Calculated properties

GGA-PBEsol run on Ga3PAsSb (space group Cmc2_1) finished: isotropic shear modulus μ (Hill approximation) = 40.21 GPa, isotropic Young's modulus in the Voigt–Reuss–Hill (VRH) scheme = 100.4 GPa, Poisson's ratio ν_H in the Hill approximation = 0.248, empirically predicted hardness H_V = 6.072 GPa, longitudinal wave velocity of the polycrystalline aggregate = 4.835 km/s
r²SCAN run on Ca2Ni3GaSi4 (space group P-4m2), Hf substituting for Ca, 1 in 8 finished: density of states within about 0.4 eV of the Fermi energy = 0.352 states/eV per atom
HSE run on TlGdSe2 (space group R-3m), Mg incorporated on the Tl sublattice, site fraction 1/7 finished: total spin moment per cell = 50 Bohr magnetons, maximum site-projected spin moment = 6.899 Bohr magnetons
r2SCAN+D3(BJ)-ATM run on AlAg6(001) surface (space group C2/m), slab thickness = 12.6 Å finished: density of states within about 0.2 eV of the Fermi energy = 0.261 states/eV per atom
GGA-PBEsol run on MoZr3Si2 (space group Pmc2_1), Cr incorporated on the Mo sublattice, site fraction 1/4 finished: unit-cell edge length a = 3.450 Å, b lattice parameter = 9.024 Å, lattice constant c = 6.900 Å, ⟨d⟩ from the doped site to its 4 NNs = 2.623 Å, ΔV/V (per-atom volumes) = -0.324 %
GGA-PBEsol run on Zr3N2 (space group R-3c), neutral N interstitial, supercell size: 30 atoms finished: density of states within about 0.4 eV of the Fermi energy = 0.406 states/eV per atom
DFT-LDA run on Ga8Pd6Mg, (10-11)-oriented slab, thickness t ≈ 12 Å (ordered-cell indices), In substitution at the outermost Ga sites finished: density of states within about 0.2 eV of the Fermi energy = 0.304 states/eV per atom
HSE12 run on perovskite yttrium scandate(001) surface, slab thickness = 8.1 Å finished: ionization energy = 7.11 eV